DFT results

triclinic Se$_{8}$S (P1, triclinic) | PBE+D3(BJ) | hole mass (harmonic mean over directions) 0.259 m_e